Computed values

When Zn2GaCr3Te8 in R-3m is calculated with r2SCAN+rVV10, the maximum spin moment within an atomic sphere is 3.12 μ_B.
When triclinic MgNb4VO12 in P1 is calculated with r2SCAN+U, the maximum spin moment within an atomic sphere is 2.02 μ_B.
We ran r2SCAN on tetragonal Ta8Fe in I4/mmm and found that its maximum spin moment within an atomic sphere is 1.81 μ_B.
We ran r2SCAN+U on monoclinic CaCuV2O7 in P2/c and found that its maximum spin moment within an atomic sphere is 0.71 μ_B and its ΔE (lowest non-altermagnetic order minus lowest altermagnetic order) is -0.1 meV per magnetic atom.